Calculated properties

HSE06 run on Cr2(PO4)3 (R-3c) finished: theoretical energy band gap = 0.10 eV
r2SCAN+rVV10 run on BeCN2 (Cm) finished: b-axis hole mass mh,b = 0.41 m_e, hole mass parallel to the c-axis = 1.8 m_e
r2SCAN with spin–orbit coupling run on C3H3N3S3 (P-1) finished: magnitude of the valence-band spin splitting = 0.00 meV, VB spin-splitting coefficient α = 0.00 eV Å, conduction-band spin splitting Δc = 0.00 meV, conduction-band spin-splitting coefficient α = 0.00 eV Å
r2SCAN run on intermetallic Co3Pt5 (P4/mmm) finished: magnetization M = 1.00 μ_B/atom
r2SCAN run on manganese chromium selenide (Mn3CrSe6) (R-3) finished: Mn 3d electron count per atom (filled states) = 5.3, EF-referenced center of mass of the occupied Mn 3d partial DOS = -3.62 eV, Cr 3d electron count per atom (filled states) = 4.8, EF-referenced center of mass of the occupied Cr 3d partial DOS = -2.50 eV, Se 4p electron count per atom (filled states) = 4.7, EF-referenced center of mass of the occupied Se 4p partial DOS = -3.29 eV
r2SCAN run on ScMoO4Cl (P4/nmm) finished: formation energy relative to the convex hull = 0.0 meV per atom, atomisation energy per atom = 5.82 eV per atom, density ρ = 3.20 g cm⁻³
r2SCAN run on strontium platinum gallium germanide (Sr3PtGa3Ge2) (P-62m) finished: average net Bader charge per Sr atom = 1.32 e, average net Bader charge per Pt atom = -1.42 e, average net Bader charge per Ga atom = 0.01 e, average net Bader charge per Ge atom = -1.28 e
r2SCAN run on intermetallic TiV2Sn (P4_2/mmc) finished: magnitude of the V quadrupole coupling constant = 2.81 MHz, highest-frequency V NQR line = 0.594 MHz, zz component of the Sn electric-field-gradient tensor in its principal axis system = -4.97 ×10²¹ V/m², EFG asymmetry parameter η at the Sn site = 0.43
r2SCAN run on Sr2GaSn (P21/m) (remark: metallic, and in good metals electrons carry most of the heat) finished: B/G = 1.37, vl = 3.90 km s⁻¹, transverse speed of sound = 2.37 km s⁻¹, Debye velocity = 2.62 km s⁻¹, Debye temperature (ΘD) = 244 K, minimum lattice thermal conductivity = 0.47 W m-1 K-1
r2SCAN run on intermetallic Y2MgRh4Sn3 (P-4m2) finished: density of states at the Fermi level with spin-orbit coupling = 0.56 per eV per atom
r2SCAN run on nickel germanide (Ni3Ge2) (Pmma) finished: unscreened Drude plasma frequency ħω_p = 4.18 eV, minimum unscreened ħω_p over polarizations = 3.02 eV, lowest volume plasmon energy Ep = 18.42 eV, negative of the ratio of the real to the imaginary part of the permittivity at 633 nm = 0.33, solar absorptance αs (opaque) = 41 %, luminous transmittance of a 10 nm thick film = 33 %
r2SCAN run on marcasite FeTe2 (Pnnm) finished: dE_g/dP = -5.5 meV/GPa, theoretical V(dE_g/dV) = 0.54 eV, theoretical direct-gap volume deformation potential aV = 0.27 eV, bulk modulus B = 97.2 GPa
r2SCAN+rVV10 run on Ag2HgGeTe2Se2 (C2) finished: K0 = 33 GPa
r2SCAN+rVV10 run on lanthanum gold gallium telluride (La2AuGaTe5) (Cmc2_1) finished: me* = 0.21 m_e
r2SCAN run on intermetallic Mg3Zn2Sn (P4/mmm) finished: ρλ along the worst axis = 10.3 ×10⁻¹⁶ Ω m²
r2SCAN run on gold gallium antimonide (Au6Ga2Sb) (C2/m) finished: cell volume per atom = 19.4 Å³ per atom
r2SCAN run on intermetallic TiMnGa2 (P4/mmm) finished: spontaneous magnetization = 0.59 T, DOS spin polarization at EF = -15 %
r2SCAN run on PrNi2B2C (I4/mmm) finished: CIE L* = 75, a* (CIELAB colour) = 0.00, b* = -4, chroma in the CIE L*a*b* colour space = 4
r2SCAN run on intermetallic AgZnAl (P3m1) finished: ρλ along the worst axis = 15.9 ×10⁻¹⁶ Ω m²
r2SCAN run on CaMgAg4 (C2/m) finished: magnitude of the Mg quadrupole coupling constant = 1.67 MHz, highest-frequency Mg NQR line = 0.444 MHz
r2SCAN+rVV10 run on bismuth telluride (Bi2Te3) (Pnma) finished: E_form = -0.22 eV per atom [experimental value: Bi2Te3 (R-3m): formation enthalpy -77.4 kJ/mol, or -0.16 eV/atom (298 K)]
r2SCAN+rVV10 shifted to the HSE06 gap run on Pb2MgO2Cl2 (C2/m) finished: n∞ = 2.08, optical dielectric constant = 4.31, real part of the complex refractive index at 589 nm = 2.14, optical anisotropy Δn in the long-wavelength limit = 0.052, 589 nm birefringence = 0.057, V-number = 22
r2SCAN run on Sr2Cu12Zn5 (R-3m) finished: mean Bader atomic volume of strontium = 17.3 Å^3, mean Bader atomic volume of copper = 14.9 Å^3, mean Bader atomic volume of zinc = 13.5 Å^3
r2SCAN run on intermetallic DyIrIn (P-62m) finished: ωp = 3.22 eV, RMS Fermi velocity = 3.83 ×10⁵ m/s, λ × ρ0 = 19.6 ×10⁻¹⁶ Ω m², minimum unscreened plasma frequency = 2.61 eV, maximum plasma frequency = 4.18 eV, ρλ along the most favorable axis = 11.5 ×10⁻¹⁶ Ω m²
r2SCAN run on CuAg14Au (Amm2) finished: density of states at the Fermi level with spin-orbit coupling = 0.23 per eV per atom
HSE06 run on Li2LaLuPd2Sn2 (P-4m2) finished: theoretical minimum direct energy gap = 0.42 eV, theoretical band gap with SOC = 0.06 eV, theoretical direct gap Eg,dir with spin-orbit coupling included = 0.40 eV
r2SCAN run on Ni3PtSi4 (Pmm2) finished: reflectance (λ = 450 nm) = 48 %, reflectance (λ = 550 nm) = 50 %, reflectance (λ = 633 nm) = 53 %, reflectance (λ = 650 nm) = 53 %
r2SCAN run on thallium titanium vanadium oxide (TlTiVO6) (P4_2nm) finished: density of states effective mass for electrons = 1.4 m_e, effective density of states in the conduction band at 300 K = 4.2e+19 per cm³, CB1–CB2 separation = 0.44 eV, hole eff. mass = 2.0 m_e, hole DOS mass mdh = 2.0 m_e, valence-band effective DOS at 300 K = 6.9e+19 per cm³
r2SCAN run on zirconium aluminum tin antimonide (Zr10AlSnSb4) (I422), Sb-121 Mossbauer data finished: Sb isomer shift relative to InSb = 2.23 mm/s, nuclear quadrupole coupling constant of antimony = -5.38 mm/s, zz component of the Sb electric-field-gradient tensor in its principal axis system = 12.3 ×10²¹ V/m², EFG asymmetry parameter η at the Sb site = 0.82
r2SCAN run on intermetallic LaMg3Ir2 (C2/m) (remark: metallic, and in good metals electrons carry most of the heat) finished: B/G = 2.83, vl = 3.79 km s⁻¹, transverse speed of sound = 1.86 km s⁻¹, Debye velocity = 2.09 km s⁻¹, Debye temperature (ΘD) = 226 K, minimum lattice thermal conductivity = 0.55 W m-1 K-1
r2SCAN run on gold indium antimonide (Au4InSb) (Cm) finished: Sb 5s electron count per atom (filled states) = 1.8, EF-referenced center of mass of the occupied Sb 5s partial DOS = -9.43 eV, Sb 5p electron count per atom (filled states) = 3.5, EF-referenced center of mass of the occupied Sb 5p partial DOS = -3.56 eV
r2SCAN+rVV10 run on intermetallic La2MgCoBi (P4/mmm) finished: K0 = 57 GPa